| compound | space group | functional | remark | energy of mixing from YInSe2 and LaInSe2 in the R-3m structure [meV/atom] |
|---|---|---|---|---|
| La$_{2}$YIn$_{3}$Se$_{6}$ | No. 12 | HSE06 | - | 4.488 |
| LaY$_{2}$In$_{3}$Se$_{6}$ | No. 12 | LDA | doubtful: it includes the strain energy of another functional's geometry | 3.825 |